Simulation summary

| formula | space group | system | theory | remark | result | measured |
|---|---|---|---|---|---|---|
| 1T-ZrTe2 | P-3m1 | - | HSE12s | - | electronic density of states near the Fermi level (within about 0.4 eV) 0.182 states/eV per atom | - |
| MgO | P6<sub>3</sub>mc | (11-20) surface, 6.5 Å thick film | HISS | - | E<sub>vac</sub> − E<sub>CBM</sub> 1.89 eV | MgO (Fm-3m): electron affinity 1.2 eV |
| InGa3N3As | Cm | (010) surface, 5.2 Å film | PBEsol | - | surface energy 0.75 J m⁻² | - |
| In3AlN3P | Cm | (010) surface, 3.6 Å film | HSEsol | - | calculated VBM–CBM gap 0.00 eV | - |
| TaRu2Fe | Fm-3m | - | PET-OMat-S (machine-learned potential) | - | mean atomic volume 14.7 Å³/atom | - |
| Mo<sub>2</sub>IrNiGe<sub>2</sub> | P-4m2 | (001) surface, 6.3 Å thick film | PBEsol | - | surface energy 1.66 J m⁻² | - |
| Nb5Cr4Fe | P4/mmm | (101) surface, 6.0 Å film | optB88-vdW | doubtful: it includes the strain energy of another functional's geometry | surface energy 3.01 J m⁻² | - |
| BeO | P42/mnm | As substituting for Be, 1 in 16 | MGGAC | - | net spin magnetisation per cell 0.999 μB; largest on-site spin moment 0.428 μB | - |
| Nb<sub>4</sub>VRu<sub>3</sub> | Cmmm | - | PBEsol | - | electronic density of states near the Fermi level (within about 0.4 eV) 0.857 states/eV per atom; energy relative to the composition-weighted average of V<sub>5</sub>Ru<sub>3</sub> and Nb<sub>5</sub>Ru<sub>3</sub> in their Cmmm forms 13.41 meV/atom | - |
| InAl<sub>2</sub>PAs<sub>2</sub> | P3m1 | point defect V<sub>Al</sub><sup>×</sup> (site 3 of 4), 48-atom supercell, elemental reference states | HSE06 | doubtful: it includes the strain energy of another functional's geometry | defect formation energy 5.19 eV | - |
| Ca<sub>3</sub>Sn<sub>5</sub> | Cmcm | - | PBEsol | - | electronic density of states near the Fermi level (within about 0.4 eV) 0.399 states/eV per atom; Voigt–Reuss–Hill shear modulus 20.37 GPa; E<sub>Hill</sub> 52.37 GPa; frequency of the highest optical mode at Γ in the computed cell 192.8 1/cm; ν<sub>VRH</sub> 0.285; longitudinal sound speed in the polycrystalline material 3.525 km s⁻¹ | - |
| Ca<sub>2</sub>BN<sub>2</sub>F | Pnma | (001) surface, 9.9 Å thick film | HSE06 | - | calculated VBM–CBM gap 3.55 eV | - |
| Ca<sub>2</sub>LaYGa<sub>4</sub>Ge<sub>4</sub> | C2/m | - | HISS | - | mean atomic volume 22.7 Å³/atom | - |
| Cs2Ba3Cu2Sb2S10 | P-1 | P substituting for S (site 1 of 5), 1 in 20 | SevenNet-0 (machine-learned potential) | - | substitution energy E<sub>sub</sub> 1.30 eV | - |
| MnP-type VS | - | (110) surface, 6.9 Å thick film | r²SCAN | - | work function Φ 4.08 eV | - |
| Y2Sc3AlN6 | C2 | neutral Al vacancy, 48-atom cell, from the pure elements | PBEsol | - | defect formation energy 6.70 eV | - |